{"formula": "α-cristobalite SiO₂(101) surface with 4.9 single silanol groups per nm²", "case": "band of the bend of SiH bonded to two N and O (the lower in wavenumber of 2 such; one mode per cell) at the reacting site after the step O-SiMe3* + SiH(NMe2)3 → O-SiH(NMe2)2* + SiMe3(NMe2) (earlier: SiMe3(NMe2) binds at O-H and loses NMe2 as HNMe2), 1.6 nm² cell", "xc": "rev-vdW-DF2", "remark": "such values missed their lab check in r2SCAN+rVV10; the product may have lower forms", "harmonic frequency ω [cm^-1]": 809}